Computed values

monoclinic ZrInAgTe₃ [P2₁/m]; r2SCAN+rVV10; elastic stiffness C46: 0.3 GPa
orthorhombic Sn₂Ca₃Sr [Pmc2₁]; r2SCAN with spin–orbit coupling; valence-band spin splitting: 6 meV; coefficient α of the SOC-induced valence-band spin splitting: 0.13 eV Å; SOC-induced conduction-band spin splitting: 0.00 meV
orthorhombic Ba₅As₂OSe [Cmc2₁]; r2SCAN+rVV10 shifted to the HSE06 gap; n (E ∥ a, λ = 589 nm): 2.97; refractive index for 589 nm light polarised parallel to the b-axis: 3.21; real part of the refractive index for E ∥ c at 589 nm: 3.09
hexagonal Zn₂Mg₃Ba [P6/mmm]; DFT (r2SCAN); zz component of the Zn electric-field-gradient tensor in its principal axis system: 3.78 ×10²¹ V/m²; EFG asymmetry (Zn): 0.94; Zn quadrupolar coupling constant C_Q (absolute value): 11.2 MHz; frequency of the uppermost Zn NQR line: 2.98 MHz
C6H4Br2S [P21/c]; r2SCAN+rVV10; elastic stiffness C44: 8.0 GPa; elastic stiffness C55: 5.4 GPa; elastic stiffness C66: 6.8 GPa; elastic stiffness C15: 2.5 GPa; elastic stiffness C25: -1.2 GPa; elastic stiffness C35: -1.4 GPa
tetragonal Ru₂LaSrSi₂ [P4mm]; DFT (r2SCAN); volume: 22.5 Å3/atom
monoclinic Sm₂NdK₃Se₆ [C2/m]; r2SCAN+rVV10; electron effective mass m_n* (density of states): 1.3 m_0; effective density of states in the conduction band at 300 K: 3.8e+19 cm⁻³; E_CB2 − E_CB1: 0.37 eV; hole effective mass: 0.72 m_0; DOS effective mass m*_DOS (holes): 1.4 m_0; effective density of states for holes at T = 300 K: 4e+19 cm⁻³
CrHfSnO6 [P-31c]; r2SCAN+U; in-plane (ab) hole effective mass: 6.8 m_0; hole effective mass along [001]: 1.6 m_0
orthorhombic RbGe₂Br₅ [Cmcm]; r2SCAN+rVV10; Ge quadrupolar coupling constant C_Q (absolute value): 13.5 MHz; frequency of the uppermost Ge NQR line: 2.18 MHz
Gd3Au3Sb4 [I-43d]; r2SCAN+rVV10; B_0: 89 GPa
trigonal YK₃As₂O₆ [P3̄m1]; DFT (r2SCAN); d_NN(As–O): 1.76 Å; d_NN(Y–O): 2.25 Å; d_NN(K–O): 2.83 Å
orthorhombic RaK₄Cl₆ [Cmcm]; r2SCAN+rVV10; average Bader volume of K: 21.2 Å^3; average Bader volume of Ra: 31.4 Å^3; average Bader volume of Cl: 38.0 Å^3
DyHg [Pm-3m]; DFT (r2SCAN) (remark: metallic, and in good metals electrons carry most of the heat); ratio of bulk to shear moduli (K/G): 2.57; longitudinal elastic wave velocity (v_l): 3.09 km s⁻¹; v_t: 1.57 km s⁻¹; Debye sound velocity v_D: 1.75 km s⁻¹; Debye temperature θ_D: 178 K; minimum lattice thermal conductivity: 0.40 W m⁻¹ K⁻¹
tetragonal Ra₂Cu₂CmNbO₈ [P4/mmm]; DFT (r2SCAN); ΔE_f: -2.50 eV per atom
monoclinic ZnCo₂Y₂ [C2/c]; DFT (r2SCAN); plasma frequency: 1.82 eV; rms band velocity at the Fermi level: 2.32 ×10⁵ m/s; ρ_0λ product: 37.5 ×10⁻¹⁶ Ω m²; min. plasma freq.: 1.71 eV; plasma frequency along the direction where it is highest: 1.90 eV; resistivity × MFP along the best axis: 34.8 ×10⁻¹⁶ Ω m²
BaIn2P2 [P63/mmc]; r2SCAN+rVV10; theoretical V(∂E_g^dir/∂V): -5.36 eV; modulus of hydrostatic compression: 55.5 GPa
tetragonal InCo₄La₇Ge₁₂ [P4/m]; DFT (r2SCAN); In quadrupolar coupling constant C_Q (absolute value): 196 MHz; frequency of the uppermost In NQR line: 32.7 MHz
monoclinic CdPoI₆ [C2/m]; r2SCAN+rVV10; Cd 4d electron count per atom (filled states): 10; occupied Cd 4d band center relative to the valence band maximum: -7.89 eV; Po 6p electron count per atom (filled states): 3.1; I 5p electron count per atom (filled states): 5.3; occupied I 5p band center relative to the valence band maximum: -1.40 eV
orthorhombic Co₅MnSc₆ [Immm]; DFT (r2SCAN); volume: 16.1 Å3/atom
orthorhombic Ga₃Ag₅ [Pmm2]; DFT (r2SCAN); imaginary part of the interband dielectric function at 3 eV: 8.0; imaginary part of the interband dielectric function at 5 eV: 3.6
orthorhombic ZnCuLi₂F₈ [Cmmm]; hybrid DFT (HSE06); theoretical direct band gap: 0.51 eV
cubic PuNdRb₂O₆ [Fm3̄m]; DFT (r2SCAN); d_NN(Pu–O): 2.01 Å; d_NN(Nd–O): 2.36 Å; d_NN(Rb–O): 3.10 Å
orthorhombic In₃Zr₂Mg₃ [Pmmm]; DFT (r2SCAN); volume-specific absorption cross-section σ_abs/V of a small sphere in H₂O (400–700 nm): 15 μm²/μm³; volume-specific absorption cross-section σ_abs/V of a small sphere in H₂O (700–1350 nm): 5.4 μm²/μm³
CaAu2Si [Cmcm]; DFT (r2SCAN); ΔE_f: -0.59 eV per atom
Zr2RhB6 [Pbam]; DFT (r2SCAN); average Bader charge of Zr: 1.78 e; average Bader charge of Rh: -0.22 e; average Bader charge of B: -0.56 e
monoclinic UCuTl₂Br₈ [P2/m]; r2SCAN+U; hole effective mass along b: 2.2 m_0; m*_h (2° off [101]): 20 m_0
orthorhombic CuRu₅Zr₆ [Immm], 99Ru Mössbauer resonance; DFT (r2SCAN); average Mössbauer isomer shift (IS) referenced to ruthenium metal: 0.02 mm/s
Ag3AlSe3 [P21/c]; r2SCAN+rVV10; Ag 4d electron count per atom (filled states): 9.8; occupied Ag 4d band center relative to the valence band maximum: -3.83 eV; Al 3p electron count per atom (filled states): 1.7; Se 4p electron count per atom (filled states): 4.7; occupied Se 4p band center relative to the valence band maximum: -2.95 eV
MnSnMoO6 [P42nm]; hybrid DFT (HSE06); theoretical band gap: 1.67 eV
tetragonal Pd₃NbZr₄ [P4/mmm]; DFT (r2SCAN); magnetization M: 0.00 μB per atom
C8H21O4PS [P-1]; hybrid DFT (HSE06); theoretical band gap: 7.13 eV
monoclinic ScAgKCl₅ [C2/c]; r2SCAN+rVV10 shifted to the HSE06 gap; refractive index (589 nm, 34° from c): 1.79; principal refractive index at 589 nm (50° from a): 1.84; refractive index for 589 nm light polarised parallel to the b-axis: 1.85